NiSe6Ta2, substitutional Br impurity at the Se site (BrSe) (site 2 of 3) in a sheet, 1 in 18
functional: DFT (r2SCAN)
density of electronic states g(E) within roughly 0.4 eV on either side of the Fermi level: 0.199 states/eV per atom

Y2Au2Pb (space group P42/mnm)
functional: DFT (PBEsol)
density of electronic states g(E) within roughly 0.4 eV on either side of the Fermi level: 0.491 states/eV per atom

hexagonal GeHfIr (space group P63mc, #186)
functional: DFT (r2SCAN)
density of electronic states g(E) within roughly 0.4 eV on either side of the Fermi level: 0.533 states/eV per atom

trigonal ordered Hf0.2Ti0.8SeTe (space group P3m1, #156), neutral vacant Se site (VSe) (site 1 of 5), 45-atom cell
functional: r2SCAN-L
density of electronic states g(E) within roughly 0.4 eV on either side of the Fermi level: 0.533 states/eV per atom

trigonal PtTe2 (space group P-3m1, #164), substitutional P impurity at the Pt site (PPt), 1 in 9
functional: DFT (r2SCAN)
remark: doubtful
density of electronic states g(E) within roughly 0.4 eV on either side of the Fermi level: 0.346 states/eV per atom

CaFeO2Br (space group C2/m)
functional: DFT (PBEsol)
density of electronic states g(E) within roughly 0.4 eV on either side of the Fermi level: 0.411 states/eV per atom
degree of spin polarisation around EF: -48.73 %
highest spin moment of any atom: 3.281 μ_B

tetragonal AuBa2Pd3Sn4 (space group P-4m2, #115), neutral vacant Sn site (VSn) (site 2 of 3), 30-atom cell
functional: hybrid DFT (HSE06)
density of electronic states g(E) within roughly 0.4 eV on either side of the Fermi level: 0.465 states/eV per atom

orthorhombic N4Ti2Zr (space group Cmcm, #63), substitutional Sb impurity at the Ti site (SbTi), 25% Sb
functional: hybrid DFT (HSE06)
density of electronic states g(E) within roughly 0.4 eV on either side of the Fermi level: 0.083 states/eV per atom

tetragonal BiPd9Sn2 (space group P4/mmm, #123), substitutional Al impurity at the Sn site (AlSn), 1 in 4
functional: r2SCAN+SOC
remark: doubtful: the average over energy may be far from the value at the Fermi level itself, and can even change the other way
density of electronic states g(E) within roughly 0.4 eV on either side of the Fermi level: 0.293 states/eV per atom

trigonal AuCu2Mg3Y3 (space group P31m, #157), neutral vacant Cu site (VCu), 27-atom cell
functional: v2-sregTM
density of electronic states g(E) within roughly 0.4 eV on either side of the Fermi level: 0.833 states/eV per atom

hexagonal C2Hf4SbTe (space group P-6m2, #187)
functional: DFT (r2SCAN)
density of electronic states g(E) within roughly 0.4 eV on either side of the Fermi level: 0.306 states/eV per atom

rhombohedral Bi4S2Se (space group R-3m, #166), neutral vacant Se site (VSe), 28-atom cell
functional: r2SCAN+D4
density of electronic states g(E) within roughly 0.4 eV on either side of the Fermi level: 0.254 states/eV per atom

tetragonal C2SiTa (space group P-4m2, #115)
functional: hybrid DFT (HSE06)
density of electronic states g(E) within roughly 0.4 eV on either side of the Fermi level: 0.204 states/eV per atom

trigonal Al2Cu3Ni (space group P3m1, #156)
functional: DFT (r2SCAN)
density of electronic states g(E) within roughly 0.4 eV on either side of the Fermi level: 0.497 states/eV per atom

TiS (space group P63/mmc), Ru substituting for Ti, 1 in 18
functional: GFN1-xTB (tight binding)
density of electronic states g(E) within roughly 0.4 eV on either side of the Fermi level: 3.146 states/eV per atom

HfTaAl4 (space group F-43m), Sc substituting for Hf, 1 in 4
functional: DFT (PBEsol)
density of electronic states g(E) within roughly 0.4 eV on either side of the Fermi level: 0.422 states/eV per atom

Pd3Au (space group I4/mmm), neutral Au-on-Pd antisite (site 1 of 2), 32-atom cell
functional: DFT (PBEsol)
density of electronic states g(E) within roughly 0.4 eV on either side of the Fermi level: 1.391 states/eV per atom

monoclinic In5Pt11 (space group P2/m, #10), neutral antisite Pt on the In sublattice (PtIn) (next to 12 Pt), 32-atom cell
functional: GAM
density of electronic states g(E) within roughly 0.4 eV on either side of the Fermi level: 0.633 states/eV per atom

beta-Cl3Tc
functional: r2SCAN+rVV10
density of electronic states g(E) within roughly 0.4 eV on either side of the Fermi level: 0.636 states/eV per atom

orthorhombic Mo3Ta5 (space group Pmm2, #25), neutral antisite Ta on the Mo sublattice (TaMo) (next to 4 Mo and 4 Ta), 32-atom cell
functional: MS-PBEl
density of electronic states g(E) within roughly 0.4 eV on either side of the Fermi level: 0.920 states/eV per atom

NbVGe2Sb2 (space group P4mm), neutral Sb-on-V antisite, 24-atom cell
functional: rev-vdW-DF2
density of electronic states g(E) within roughly 0.4 eV on either side of the Fermi level: 0.461 states/eV per atom

cubic TeV3 (space group Pm-3n, #223), substitutional Se impurity at the Te site (Se_Te), 1 in 8
functional: DFT (PBEsol)
density of electronic states g(E) within roughly 0.4 eV on either side of the Fermi level: 0.640 states/eV per atom

orthorhombic B5N4As (space group Imm2), zinc incorporated on the boron sublattice (next to 3 N), 1 out of 25
functional: DFT (LDA)
density of electronic states g(E) within roughly 0.4 eV on either side of the Fermi level: 0.037 states/eV per atom

triclinic ordered Sn0.5Si3Ge2.5C (space group P1, #1), substitutional Sb impurity at the Ge site (SbGe) (site 1 of 5), 1 in 10
functional: HSEsol
density of electronic states g(E) within roughly 0.4 eV on either side of the Fermi level: 0.103 states/eV per atom

monoclinic Al2Au8Y (space group C2/m, #12), substitutional Zr impurity at the Y site (ZrY), 1 in 4
functional: hybrid DFT (HSE06)
density of electronic states g(E) within roughly 0.4 eV on either side of the Fermi level: 0.235 states/eV per atom

hexagonal Al3IrY2 (space group P63/mmc, #194)
functional: optB88-vdW
density of electronic states g(E) within roughly 0.4 eV on either side of the Fermi level: 0.582 states/eV per atom

Nb5Ir7 (space group Pmm2), Ta substituting for Nb (site 2 of 3), 20% Ta
functional: LAK
density of electronic states g(E) within roughly 0.4 eV on either side of the Fermi level: 0.728 states/eV per atom

cubic AuBiSr (space group F-43m, #216), neutral vacant Sr site (VSr), 24-atom cell
functional: GAM
density of electronic states g(E) within roughly 0.4 eV on either side of the Fermi level: 0.437 states/eV per atom

rhombohedral C5NbZr4 (space group R-3m, #166)
functional: hybrid DFT (HSE06)
density of electronic states g(E) within roughly 0.4 eV on either side of the Fermi level: 0.177 states/eV per atom

infinite-layer SrCuO2 (space group P4/mmm), Sn substituting for Cu, 1 in 8
functional: hybrid DFT (HSE06)
density of electronic states g(E) within roughly 0.4 eV on either side of the Fermi level: 0.068 states/eV per atom

NbW3 (space group Immm)
functional: hybrid DFT (HSE06)
density of electronic states g(E) within roughly 0.4 eV on either side of the Fermi level: 0.322 states/eV per atom

CdI2-type HfTe2, substitutional Pb impurity at the Hf site (PbHf), 1 in 9
functional: BEEF-vdW
density of electronic states g(E) within roughly 0.4 eV on either side of the Fermi level: 0.338 states/eV per atom